Simulation summary

Task: estimate the B3LYP-D4/C-PCM result for the second intermediate in the aqueous cleavage of the Si-O bond of SiF3-OSiH3 (a cluster model of SiO2) by HF2⁻ with NH4⁺ (3 further explicit waters, etchant at 1 mol/L, its parts already together, associative path; at this point: adduct).
Answer: Si–O distance to the leaving group 1.886 Å